LaScAs2O8 (space group #119) by DFT (PBEsol) -> me* 0.51 m0
SrCa2Ga3Ge3H3 (space group #146) by DFT (r2SCAN) -> me* 0.27 m0
Sb2S3 (space group #164), sheet, 2 layers by rev-vdW-DF2 -> me* 0.15 m0
Ca12N4As3P (space group #6) by mBJ -> me* 0.48 m0
SnSi2O6 (space group #21) by DFT (r2SCAN) -> me* 0.62 m0
MoSSe (space group #44), sheet, 1 layer by PBE+D3(BJ) -> me* 0.57 m0
Cs4Pb2SnGeI12 (space group #6) by DFT (PBE) -> me* 0.62 m0
Al3P2As (space group #8) by LAK (remark: doubtful) -> me* 0.34 m0
Cu3In2AlO6 (space group #12) by DFT (PBEsol) -> me* 0.51 m0
SiGeO4 (space group #20) by revPBE -> me* 0.57 m0
TiCl4 (space group #15) by PBE+D3(BJ) -> me* 4.85 m0
ZnCdSn2As2P2 (space group #1) by DFT (r2SCAN) -> me* 0.05 m0
ScNbO4 (space group #7) by DFT (LDA) -> me* 1.62 m0
NaLiCu2O2 (space group #71) by DFT (PBEsol) -> me* 0.79 m0
BaSr2Ti2SnO9 (space group #156) by DFT (r2SCAN) -> me* 1.31 m0
NaAgAu2F8 (space group #97) by PBEsol+D3(BJ) -> me* 1.61 m0